First-principles data

1. YTaBr8 (space group P2): PET-OMat-S+D3(BJ) (machine-learned potential) formation energy -1.6 eV/atom
2. HfNbO4 (space group I4_1/amd): PBEsol (remark: doubtful: it includes the strain energy of another functional's geometry) formation energy -2.9 eV/atom
3. In5GaTe2Se4, sheet: LAK (remark: doubtful: it includes the strain energy of another functional's geometry) formation energy -0.6 eV/atom
4. Pt4Se5STe2, 2D sheet: PBE+D3(BJ) formation energy -0.3 eV/atom
5. TaSi2C3 (space group P3m1): PBEsol formation energy 0.0 eV/atom
6. VMoWNbO8 (space group Pmmm): PBEsol (remark: doubtful) formation energy -2.2 eV/atom
7. MgH2MoO5 (space group P-1): PBEsol (remark: doubtful: it includes the strain energy of another functional's geometry) formation energy -1.9 eV/atom
8. wolframite InTaO4 (space group P2/c): SevenNet-0 (machine-learned potential) formation energy -2.4 eV/atom
9. Mg4ZnS5 (space group C2/m): PET-MAD-S 1.6 (machine-learned potential) formation energy -1.5 eV/atom
10. vacancy-ordered double perovskite K2TiCl6 (space group Fm-3m): PBEsol formation energy -1.9 eV/atom; vs measured: formation enthalpy = -2.012 eV/atom
11. InGaN2 (space group Pmc21): PBE (remark: doubtful: it includes the strain energy of another functional's geometry) formation energy -0.2 eV/atom
12. SbI3Cl2F6 (space group P-1): SevenNet-0+D3(BJ) (machine-learned potential) formation energy -1.4 eV/atom
13. millerite (NiS) (space group R3m): PBEsol formation energy -0.5 eV/atom; vs measured: formation enthalpy = -82 kJ/mol (millerite, 298.15 K)
14. Hf3SnGe2Si2O16 (space group P1): PBEsol formation energy -2.6 eV/atom
15. GeSe2 (space group Fdd2): SevenNet-l3i5 (machine-learned potential) formation energy -0.3 eV/atom; vs measured: GeSe2 (phase not stated): formation enthalpy = -90 kJ/mol (298 K)
16. PtPd5Si3 (space group Amm2): PET-OMat-S (machine-learned potential) formation energy -0.7 eV/atom
17. orthorhombic tridymite (SiO2) (space group C222_1): LDA (remark: doubtful: it includes the strain energy of another functional's geometry) formation energy -3.1 eV/atom; vs measured: SiO2 (α-quartz): formation enthalpy = -910.7 kJ/mol (298 K, assessed for consistency with phase equilibria)
18. chalcopyrite CuAlTe2: PBE+D3(BJ) (remark: doubtful: it includes the strain energy of another functional's geometry) formation energy -0.2 eV/atom
19. MgTi2O4 (space group Cmcm): revPBE formation energy -2.7 eV/atom
20. ScAlO3 (space group C2/m): PBE (remark: doubtful: it includes the strain energy of another functional's geometry) formation energy -3.2 eV/atom
21. fluorite-type SrF2: PBEsol formation energy -4.0 eV/atom; vs measured: formation enthalpy = -290.5 kcal/mol
22. La2Ni8AlGa (space group P-6m2): r2SCAN+rVV10 (remark: doubtful: it includes the strain energy of another functional's geometry) formation energy -0.4 eV/atom
23. MgCuO2 (space group P2_1/m): LDA (remark: doubtful: it includes the strain energy of another functional's geometry) formation energy -1.7 eV/atom
24. Ge2SnSiO8 (space group Pm): PBE (remark: doubtful: it includes the strain energy of another functional's geometry) formation energy -1.7 eV/atom